Calculations on Ru1 Ti1 Zr1 [Cmcm, orthorhombic] with DFT (r2SCAN) yield a DOS(E_F) of 0.75 per eV per atom.
With DFT (r2SCAN), we obtain for In2 Ir1 Mg1 [Cmcm, orthorhombic] a DOS(E_F) of 0.34 per eV per atom.